compound; symmetry; case; theory; remark; isotropic ²⁹Si hyperfine coupling a [MHz]; axial ²⁹Si hyperfine coupling b (A∥ = a + 2b) [MHz]
4H-SiC; No. 186; F_{C}-As_{Si}, 4H polytype, charge +1, spin 1/2, on the hexagonal site of Si and the quasi-cubic site of C, about C1 symmetry, nucleus: Si with 4 C at 1.88 to 1.90 Å, 2.96 Å from the atom with the most spin; DD-PBE0 on HSE06 geometries; the isotropic part lacks core polarization; -26.3; -1.89